Calculated properties

With r2SCAN+U, we obtain for a (110)-oriented VTi2Sr3O9 surface in C2/m, No. 12 (outermost layer a half layer of O, subsurface SrTiO, from the bulk band edges) a CBM depth below vacuum of 4.71 eV.